1. YScPdAu in Amm2, orthorhombic: DFT-r2SCAN (remark: metallic, and in good metals electrons carry most of the heat) bulk over shear modulus 3.53, longitudinal sound speed 3.94 km/s, transverse sound speed 1.78 km/s, mean sound speed 2.01 km/s, Debye temperature 216 K, minimum lattice thermal conductivity 0.54 W/(m K)